Calculated properties

Calculations on a short-circuited SrRuO3/PbZr0.5Ti0.5O3/SrRuO3 (001) capacitor with a tetragonal P4mm film and SrO-terminated electrodes (17 cation planes thick, ending in (Zr,Ti)O2, ordered alloy, cubic perovskite SrRuO3 strained to fit the film, abrupt single-domain model) with RPBE on r²SCAN+rVV10 geometries (remark: the same calculation in r2SCAN+rVV10 missed its lab check; sensitive to spin; a band edge is near the Fermi level in r2SCAN+rVV10, so carriers may spill into the film; includes any change in the interface's bonding) yield an electron barrier change ΔΦ_n upon polarization switching (away from the electrode minus toward it) of 1.86 eV.

Calculations on a short-circuited Rh(110)/wurtzite AlN(0001)/Rh(110) capacitor (8 cation layers, fcc rhodium pseudomorphic to the film, single ferroelectric domain, abrupt junctions) with TASK on r²SCAN+rVV10 geometries (remark: the same calculation in r2SCAN+rVV10 missed its lab check; includes any change in the interface's bonding) yield an electron barrier change ΔΦ_n upon polarization switching (away from the electrode minus toward it) of 1.12 eV.